DFT results

Calculations on a surface Zn atom (bonded to 3 O, and to F of the adsorbate; 0.1 Å above the adsorbate-free surface's top heavy atom; one of 2 alike) beside the adsorbed product of the step WF6 → WF5* + F* on ZnO(10-10) (wurtzite, clean surface) (surface coverage 0.75 nm⁻²) with HSE06 ΔSCF on r2SCAN+rVV10 geometries (remark: its lab check passed, but had no case like this; its calibration, in a metal, may not carry over; the product may have lower forms) yield a Zn 2p3/2 core ionization energy (relative to the vacuum level of the surface with no adsorbate, calibrated using one experimental peak) of 1027.01 eV.